DFT results

[hybrid DFT (HSE06)] V8Sn (I4/mmm), (101)-oriented surface, 11.5 Å slab: calculated energy band gap = 0.00 eV
[hybrid DFT (HSE06)] Co2AlSi2 (P-3m1), Pt-on-Al substitution, 1 of 6 replaced: electronic DOS in a window of about ±0.4 eV centered on the Fermi energy = 0.295 states/eV per atom
[r²SCAN+rVV10] keatite (SiO2), Ir-on-Si substitution (site 1 of 2), 1 of 12 replaced: calculated energy gap between occupied and unoccupied states = 1.688 eV
[DFT (PBEsol)] LaY4P5 (Immm), (100) surface, 8.0 Å film: electronic DOS in a window of about ±0.2 eV centered on the Fermi energy = 0.139 states/eV per atom
[BEEF-vdW] RuCu, thin film exposing the (11-20) face, t ≈ 8 Å, outermost Ru atoms replaced with Mn: electronic DOS in a window of about ±0.2 eV centered on the Fermi energy = 0.947 states/eV per atom, DOS spin polarization near E_F = 24.52 %, maximum local spin moment = 3.823 μ_B
[DFT (r2SCAN)] glaserite-type K3YV2O8, Cl-on-O substitution (2-fold site), doped with 4.17% chlorine: net spin magnetisation per cell = 0.999 μ_B, maximum local spin moment = 0.884 μ_B
[hybrid DFT (HSE06)] LaScP2 (R-3m), (10-10)-oriented surface, 11.5 Å slab: calculated energy band gap = 0.00 eV
[r²SCAN-L] 2H-CrS2, neutral vacancy on the Cr sublattice, 24-atom simulation cell, Cr-rich chemical potentials (remark: doubtful: it includes the strain energy of another functional's geometry): formation energy E_f = 4.91 eV
[DFT (PBEsol)] α-PbO2-type GeO2 (Pbcn), Pb substituting for Ge, 1 in 8: substitution energy = 3.50 eV
[DFT (r2SCAN)] ScZrRuFe (F-43m), (110)-oriented surface, 4.5 Å slab: electronic DOS in a window of about ±0.2 eV centered on the Fermi energy = 1.157 states/eV per atom, DOS spin polarization near E_F = -44.08 %, maximum local spin moment = 2.583 μ_B
[DFT (PBEsol)] Ti2MnFe (Fm-3m), (110) surface, 6.2 Å film: electronic DOS in a window of about ±0.2 eV centered on the Fermi energy = 1.079 states/eV per atom, DOS spin polarization near E_F = -41.52 %, maximum local spin moment = 2.163 μ_B
[SOGGA] La2TiIr3Si4 (P-4m2), neutral Ir vacancy (5-fold site), 30-atom cell: electronic DOS in a window of about ±0.4 eV centered on the Fermi energy = 0.632 states/eV per atom
[DFT (r2SCAN)] Mg3BN3 (P63/mmc), Ti substituting for Mg (3-fold site), 1 in 24 (remark: doubtful: the moment doesn't fit the electron count, so bands are partly filled on this k-mesh): net spin magnetisation per cell = 1.375 μ_B, maximum local spin moment = 0.793 μ_B
[MACE-MPA-0 (machine-learned potential)] Ti3Co2Al3 (P-62m), neutral Ti-on-Co antisite defect, 24-atom supercell, referenced to the pure elements: formation energy E_f = 1.68 eV
[SG4] HfGeN2O (Cc): electron band mass = 0.70 mₑ
[hybrid DFT (HSE06)] TaAlSi, thin film exposing the (0001) face, roughly 11 angstroms thick: work function Φ = 4.00 eV
[PBEsol+D3(BJ)] Cu4InGaAl2S8 (Amm2): m_h* (harmonic average over directions) = 0.433 mₑ
[HSE12s] W2Mo2GeSi7 (P4mm), neutral vacancy on the Mo sublattice (next to 10 Si), periodic cell with 48 atoms: electronic DOS in a window of about ±0.4 eV centered on the Fermi energy = 0.099 states/eV per atom
[DFT (PBEsol)] BeHgS2 (R3m), Sb-on-Hg substitution, 1 of 13 replaced (remark: doubtful): substitution energy = 1.09 eV
[DD-r²SCANH] YSc2In3Se6 (C2/m): calculated largest E_g near the Fermi energy = 1.010 eV, calculated energy gap between occupied and unoccupied states = 1.010 eV
[DFT (PBEsol)] SrO2 (Cmcm), (100) surface, 12.9 Å film: E_surf = 0.41 J/m2
[HSE06+D3(BJ)] SnS2 (C2/m): calculated energy band gap = 2.27 eV; vs experiment: SnS2 (hexagonal, P-3m1): band gap 2.3 eV
[r²SCAN+SOC] V3W5 (P4/mmm), (110)-oriented surface, 4.4 Å slab: electronic DOS in a window of about ±0.2 eV centered on the Fermi energy = 1.330 states/eV per atom
[DFT (r2SCAN)] Zr2VCoCu2 (C2/m): aggregate shear-wave velocity V_S = 2.827 km/s, θ_D^el = 383.3 K
[DFT (r2SCAN)] Cu3In (P63/mmc), (0001)-oriented surface, 4.3 Å slab: work function Φ = 4.49 eV
[TM] Heusler ScPd2Sn (Fm-3m), Ti substituting for Sc, 1 in 8: electronic DOS in a window of about ±0.4 eV centered on the Fermi energy = 0.477 states/eV per atom
[hybrid DFT (HSE06)] Al3PAs2 (C2): calculated energy band gap = 1.97 eV
[hybrid DFT (HSE06)] La3Pd2Si2N3 (I4/mmm): calculated energy band gap = 0.00 eV
[DFT (PBEsol)] Zr3TiSeTe7 (P3m1), P-on-Te substitution (site 6 of 7), 1 of 21 replaced: electronic DOS in a window of about ±0.4 eV centered on the Fermi energy = 0.428 states/eV per atom
[r²SCAN+D4] Cd3O2Cl2 (P21/c), (001)-oriented surface, 8.9 Å slab: conduction band minimum below the vacuum level = 4.51 eV
[hybrid DFT (HSE06)] Mg4Sc5Al (P4/mmm), (110)-oriented surface, 7.4 Å slab: work function Φ = 3.88 eV
[DFT (PBEsol)] MnCo2Pt5 (Fmm2): formation energy per atom = -0.11 eV per atom